Computed values

* InGaZnO4 in a low-density amorphous state at 5.53 g/cm³, O atom (bonded to 1 In and 2 Zn at 1.89 to 2.13 Å), defect-free, quenched sample 8: LAK on r2SCAN geometries (remark: such values missed their lab check; a learned potential made the glass; the sign means little, as η is near 1) nuclear quadrupole coupling constant C_Q of ¹⁷O 4.29 MHz